Calculated properties

According to DFT (r2SCAN), the (1 0 0) face of HfPtNiZn (I-4m2) (thickness t = 5.9 Å) has a mean NN distance of 2.623 Å, a film thickness measured between the outermost atomic centers of 4.266 Å and a separation of the closest pair of atoms of 2.520 Å. At the WC level, Pd on the Si site in Hf3Si2 (P4/mbm) (12.5% Pd doping) shows a density of electronic states g(E) within roughly 0.4 eV on either side of the Fermi level of 0.755 states/eV per atom.